ZnTe(110)/TaPt3 interface; r2SCAN; interface energy E_int 1.25 J/m2
CdSTe (Te fraction 0.9375)/CdSTe (Te fraction 0.8125) heterojunction, coherently strained to (001)-oriented CdTe; HSE06 + SOC; CBO (CdS0.1875Te0.8125 − CdS0.0625Te0.9375) -0.107 eV; VBO (CdS0.0625Te0.9375 − CdS0.1875Te0.8125) 0.046 eV; calculated band gap of CdS0.0625Te0.9375 1.172 eV; calculated band gap of CdS0.1875Te0.8125 1.111 eV
F-43m ZnSe(110) on Pnma Sr3SiO(100); r2SCAN+rVV10; work per unit area to separate the interface into two free surfaces 1.36 J/m2; shortest distance across the interface 2.21 Å; dipole potential step across the interface 2.31 eV
MoTe2(001) (P2_1/m)/BaSnF6(11-20) (R-3) stack; r2SCAN+rVV10 (remark: this method failed a lab check: work of separation); work per unit area to separate the interface into two free surfaces 0.23 J/m2